At the r2SCAN level, Tc₈N (P3̄m1, trigonal) shows a ratio of absorption cross-section to particle volume for a small sphere suspended in water at wavelengths of 400 to 700 nm of 6.4 μm²/μm³ and a ratio of absorption cross-section to particle volume for a small sphere suspended in water at wavelengths of 700 to 1350 nm of 3.5 μm²/μm³.
At the r2SCAN level, CaPd₄GaSn₂ (R3̄m, rhombohedral) shows a ratio of absorption cross-section to particle volume for a small sphere suspended in water at wavelengths of 400 to 700 nm of 29 μm²/μm³ and a ratio of absorption cross-section to particle volume for a small sphere suspended in water at wavelengths of 700 to 1350 nm of 5.0 μm²/μm³.
At the r2SCAN level, Y₅Rh₄Ga (P4/mmm, tetragonal) shows a ratio of absorption cross-section to particle volume for a small sphere suspended in water at wavelengths of 400 to 700 nm of 21 μm²/μm³ and a ratio of absorption cross-section to particle volume for a small sphere suspended in water at wavelengths of 700 to 1350 nm of 6.3 μm²/μm³.
According to r2SCAN, ScRh₃Al₂ (P3̄m1, trigonal) has a ratio of absorption cross-section to particle volume for a small sphere suspended in water at wavelengths of 400 to 700 nm of 17 μm²/μm³ and a ratio of absorption cross-section to particle volume for a small sphere suspended in water at wavelengths of 700 to 1350 nm of 5.1 μm²/μm³.